{"formula": "Mg2NiAg", "sg": "Fm-3m", "case": "neutral Ni vacancy, 32-atom cell, from the pure elements", "xc": "DFT (r2SCAN)", "formation energy [eV]": 0.1}
{"formula": "intermetallic NiCu₃Al₆", "sg": "#156", "xc": "PET-OMat-S (machine-learned potential)", "remark": "without LO-TO splitting", "highest Γ-point phonon frequency [1/cm]": 363}
{"formula": "intermetallic Ti₂Ru", "sg": "#139", "case": "vanadium replacing titanium, substitution level 1/18", "xc": "PET-OMAD-S (machine-learned potential)", "energy of substitution [eV]": 0.3}
{"formula": "intermetallic HfPd₅Cu₂", "sg": "#12", "xc": "DFT (LDA)", "electronic DOS in a window of about ±0.4 eV centered on the Fermi energy [states/eV per atom]": 0.275}
{"formula": "ruthenium trioxide", "sg": "#182", "case": "chlorine replacing oxygen, substitution level 1/18", "xc": "DFT (LDA)", "electronic DOS in a window of about ±0.4 eV centered on the Fermi energy [states/eV per atom]": 0.505}
{"formula": "intermetallic FeCo₃Ni₂(11-20)", "sg": "#156", "case": "4.9 Å thick", "xc": "DFT-PBEsol", "electronic DOS in a window of about ±0.2 eV centered on the Fermi energy [states/eV per atom]": 1.293, "spin polarization near E_F [%]": -71.65, "maximum atom-resolved spin moment [μB]": 2.921}
{"formula": "BaEuFe₂O₅ (barium europium iron oxide)", "sg": "#123", "case": "neutral oxygen vacancy (site 2 of 2), periodic cell with 36 atoms", "xc": "hybrid DFT (HSE06)", "remark": "not the ground state", "total magnetic moment per cell [μB]": 60.07, "maximum atom-resolved spin moment [μB]": 6.207}
{"formula": "HfVO₄ (hafnium vanadium oxide)", "sg": "#13", "case": "neutral lithium interstitial, relative to the pure elements, supercell of 24 atoms", "xc": "DFT-PBEsol", "formation energy [eV]": -0.4}
{"formula": "MgZn₂SSe₂", "sg": "#44", "case": "arsenic replacing selenium (next to 4 Zn), substitution level 1/10", "xc": "DFT-PBEsol", "energy of substitution [eV]": 2.3}
{"formula": "Sc₄GaN₃ (scandium gallium nitride)", "sg": "#194", "xc": "OFR2", "electronic DOS in a window of about ±0.4 eV centered on the Fermi energy [states/eV per atom]": 0.226}
{"formula": "ScAu2Si", "sg": "Cmcm", "case": "(110) surface, 11.1 Å film", "xc": "DFT (r2SCAN)", "electronic DOS in a window of about ±0.2 eV centered on the Fermi energy [states/eV per atom]": 0.484}
{"formula": "BeB₂C₂", "sg": "#59", "case": "aluminum replacing boron (site 3 of 3), substitution level 1/16", "xc": "DFT (r2SCAN)", "energy of substitution [eV]": 3.9}